DFT results

TiW<sub>3</sub> in Cmmm, no. 65 by DFT-r2SCAN → volume 16 Å³ per atom